Q: What does r²SCAN+D3(BJ) give for NiSe2 [P-3m1] (+2.4% biaxial strain in the (0001) plane, other dimensions held)?
A: The lowest optical phonon frequency at Γ (imaginary shown as negative) is 129.3 1/cm.

Task: estimate the r²SCAN+D3(BJ)-ATM result for BaSrTlTaO6 [F-43m].
Answer: average ε_∞ 4.635, long-wavelength index of refraction (isotropic average) 2.153 and linear birefringence (e-ray index minus o-ray index) 0.000